Simulation summary

orthorhombic SnPbO2 (Pmm2), 2D slab, 1 layer by r2SCAN+rVV10 (remark: doubtful) => ionization potential 5.17 eV